{"compound": "amorphous In-Ga-Zn-O (In:Ga:Zn = 1:3:6)", "system": "Zn atom (neighbours O at 1.92, 1.95 and 2.02 Å; H at 1.65 Å; nearest metal Zn at 2.99 Å; 1.65 Å from the defect) at an O vacancy holding one H (charge -1; as H on metal; the missing O was bonded to 1 In, 2 Ga and 1 Zn; nearest metals Ga at 1.7 Å, Ga at 1.7 Å, Zn at 1.9 Å, In at 2.6 Å and Ga at 3.2 Å)", "method": "LAK ΔSCF on r2SCAN geometries", "remark": "not checked against measurements; a learned potential made the glass; metals trap two of the electrons, and in HSE06 such forms are almost never as stable as charge +1; without the cell's charged background, about 0.2 eV higher per unit of positive charge", "core-level Zn 2p binding-energy shift (relative to its element's mean in the defect-free film) [eV]": -0.05}
{"compound": "amorphous In-Ga-Zn-O (In:Ga:Zn = 4:2:3)", "system": "Zn atom (neighbours O at 1.92, 1.97 and 2.04 Å; H at 1.74 Å; nearest metal Zn at 3.02 Å; 1.74 Å from the defect) at an O vacancy holding one H (charge -1; as H on metal; the missing O was bonded to 2 In and 2 Zn; nearest metals Zn at 1.8 Å, Zn at 1.9 Å, In at 2.1 Å, In at 2.5 Å and Zn at 3.6 Å)", "method": "HSE06 ΔSCF on r2SCAN geometries", "remark": "not checked against measurements; a learned potential made the glass; it may ionize in a larger cell; metals trap two of the electrons, and in HSE06 such forms are almost never as stable as charge +1; without the cell's charged background, about 0.2 eV higher per unit of positive charge", "core-level Zn 2p binding-energy shift (relative to its element's mean in the defect-free film) [eV]": 0.20}